compound, case, method, remark, result
amorphous HfO₂ surface bearing 6.7 OH groups per nm², "reaction O-H* + HfCpCl3 → O-HfCl3* + CpH (HfCpCl3 = trichloro(cyclopentadienyl)hafnium) at a full inhibitor layer of acetylacetone (enol) (bound by Hacac + OH* → C5H7O2* + H2O; 3.3 per nm²), less one molecule per cell,, supercell area 1.19 nm², p_gas = 10 Pa", transition-state theory on rev-vdW-DF2//r²SCAN+rVV10, not checked against measurements; one patch of a glass that a learned potential made; with estimated vibrations, "lg(r_net / s⁻¹) per site, competing pathways excluded, T = 150 °C -14.8; lg(r_net / s⁻¹) per site, competing pathways excluded, T = 250 °C -12.3; lg(r_net / s⁻¹) per site, competing pathways excluded, T = 350 °C -10.6"
amorphous SiO₂ surface bearing 4.1 OH groups per nm², "reaction O-H* + Cu(hfac)2 → O-Cu(hfac)* + Hhfac (Cu(hfac)2 = bis(hexafluoroacetylacetonato)copper) at a full inhibitor layer of (dimethylamino)trimethylsilane (bound by SiMe3(NMe2) + H* → SiC3H9* + C2H7N; 2.8 per nm²), supercell area 1.45 nm², p_gas = 10 Pa", transition-state theory on rev-vdW-DF2//r²SCAN+rVV10, not checked against measurements; crowded by its periodic images; one patch of a glass that a learned potential made; the slab has a lower form; with estimated vibrations, Arrhenius activation energy referenced to the adsorbed state at 250 °C 2.17 eV; decadic logarithm of the rate coefficient in s⁻¹ for reaction out of the adsorbed state at 250 °C -9.2
Ru(0001) (clean surface), "tricarbonyl(trimethylenemethane)ruthenium adsorbed on a full inhibitor layer of octylphosphonic acid (bound by OctPO3H2 → PC8H18O3* + ½ H2; 5.7 per nm²), slab cell with a surface area of 1.57 nm²", rev-vdW-DF2//r²SCAN+rVV10, not checked against measurements, energy change on adsorption of the intact molecule (negative if bound) -0.30 eV
W(110) (clean surface), "NH3 adsorbed on a full inhibitor layer of butanethiol (bound by BuSH → C4H9S* + ½ H2; 6.1 per nm²), slab cell with a surface area of 1.48 nm²", RPBE//r²SCAN+rVV10, r2SCAN+rVV10 missed its lab check on layers' densities and losses; includes a rearrangement of the surface, energy change on adsorption of the intact molecule (negative if bound) 0.94 eV
bare TiN(100) slab, "bis(ethylcyclopentadienyl)ruthenium adsorbed on a full inhibitor layer of methanesulfonic acid (bound by MeSO3H → CH3SO3* + ½ H2; 5.6 per nm²), slab cell with a surface area of 1.78 nm²", optB88-vdW//r²SCAN+rVV10, not checked against measurements, energy change on adsorption of the intact molecule (negative if bound) -0.86 eV